We ran r2SCAN+rVV10 on a C atom (in C4H8O; bonded to 3 H and C) of reacted butanal (inserted into a surface Si-O bond) on dried a-SiO<sub>2</sub> slab with a free OH coverage of 1.4 nm⁻² and strained Si exposed at the surface (adsorbate coverage of 0.69 per nm²) (remark: one small patch, and a learned potential made the glass; the surface is metastable, as it has a lower form; other products may be lower) and found that its d(C–H) is 1.09 Å, its C-C bond distance is 1.52 Å and its vertical distance above the highest heavy atom of the adsorbate-free surface is 2.0 Å.